compound & case & theory & remark & result \\
\hline
MoO2(acac)2 adsorbed on Mo(110) precovered with 1.7 acac per nm² & 1.75 nm² cell, acac: acetylacetonate & rev-vdW-DF2 & the search may have missed a lower arrangement of the layer & shortest adsorbate-surface Mo-Mo bond length 2.76 angstrom; shortest interfacial C–Mo bond, adsorbate C to surface Mo 2.31 angstrom; shortest interfacial O–Mo bond, adsorbate O to surface Mo 2.02 angstrom; d_max(C-C) within the adsorbate 1.53 angstrom; longest Mo–O bond in the adsorbed species 2.25 angstrom; longest C–O bond in the adsorbed species 1.40 angstrom \\
MoF5 at Si-terminated MoSi2(112) (tetragonal polymorph) precovered by 3.2 N(CH3)2 per nm² & 1.24 nm² surface supercell & rev-vdW-DF2 & an adsorbed state may be short-lived; it may split as it lands & shortest adsorbate-surface Mo-Mo bond length 2.80 angstrom; shortest interfacial Mo–Si bond, adsorbate Mo to surface Si 2.87 angstrom; shortest interfacial F–Si bond, adsorbate F to surface Si 1.75 angstrom; longest Mo–F bond in the adsorbed species 2.26 angstrom \\